r2SCAN+U run on TlPu2F8 in C2/m finished: mean Bader basin volume (Tl) = 27.6 Å³, mean Bader basin volume (Pu) = 16.1 Å³, mean Bader basin volume (F) = 14.2 Å³
r²SCAN run on Ta4Co3 in P6/mmm finished: mean Bader basin volume (Ta) = 15.6 Å³, mean Bader basin volume (Co) = 13.3 Å³
r2SCAN+rVV10 run on KUAu2Sb2 in P-3m1 finished: mean Bader basin volume (K) = 22.4 Å³, mean Bader basin volume (U) = 21.8 Å³, mean Bader basin volume (Au) = 27.9 Å³, mean Bader basin volume (Sb) = 34.2 Å³
r²SCAN run on Cu3Al in P4/mmm finished: mean Bader basin volume (Cu) = 13.7 Å³, mean Bader basin volume (Al) = 7.3 Å³